| Compound | Case | Theory | Remark | Result |
|---|---|---|---|---|
| the reaction Ru(CH2CHCHCH2)* + O* → Ru* + CH2CHCHCH2O* on Ru(10-15) | - | r²SCAN+rVV10//rev-vdW-DF2 | this method puts whole depositions too far uphill | Δ_rE for separately adsorbed species 1.21 eV |
| clean Ir(111) | Cl atom (bonded to 3 Ir of the surface) of reacted SiMe3Cl (split into C3H9Si (on Ir) and Cl (on Ir)), surface concentration Γ = 0.98 nm⁻² | PBEsol ΔSCF on r²SCAN+rVV10 geometries | not checked against measurements; other products may be lower | core-level Cl 2p3/2 binding-energy shift (relative to Cl bonded to Si in gaseous SiMe3Cl, after adding the adsorbate-free surface's work function) -0.76 eV |